Simulation summary

crystal	space group	method	remark	result
zirconium titanate (ZrTiO4)	P1, triclinic	r2SCAN	signs depend on the cell's orientation	second-harmonic generation coefficient d16 0.57 pm/V; second-harmonic generation coefficient d31 0.48 pm/V; second-harmonic generation coefficient d12 -0.43 pm/V; second-harmonic generation coefficient d14 -0.05 pm/V
Lu4Sr3O9	R32, rhombohedral	r2SCAN	signs depend on the cell's orientation	second-harmonic generation coefficient d11 0.38 pm/V